First-principles data

Compound & Space group & Case & Method & Longest At bond length in the first coordination shell [angstrom] & ε$_{⊥}$ (normal to the (100) plane) [%] \\
\hline
Cs2Li3At5 & C2/m & +2.4% biaxial strain in the (100) plane & HSE06 & 2.890 & -2.103 \\